compound & space group & system & method & result \\
\hline
tetragonal Al2 Cr1 Cu1 & P4/mmm & - & PBEsol & electronic density of states near the Fermi level (within about 0.4 eV) 0.543 states/eV per atom; spin polarisation in the vicinity of the Fermi level 6.90 %; largest on-site spin moment 1.270 Bohr magnetons \\
SrMo2Si2C & P4/mmm & neutral H interstitial, 24-atom cell & r2SCAN & electronic density of states near the Fermi level (within about 0.4 eV) 0.424 states/eV per atom \\